DFT results

[DFT-r2SCAN] PdCu₃Zn₂ in P4/mmm, No. 123: cell volume per atom = 12.6 A^3/atom
[DFT-HSE06] BC₂N in R3m, No. 160: calculated energy gap = 5.01 eV [expt.: BC2N (phase not stated): band gap = 2.1 eV (indirect, high-resolution EELS)]
[Boltzmann equation in PET-MAD, on a structure that the potential relaxed and DFT didn't] KCa₂ScO₄ in Cmmm, No. 65, temperature: 300, grain: 20: κ_l,avg (grain size 20 nm, 300 K, MLIP-BTE) = 4.36 W/m-K
[DFT-r2SCAN] Ti₂Ni₂Cd in P4/mbm, No. 127: E_f = -0.33 eV/atom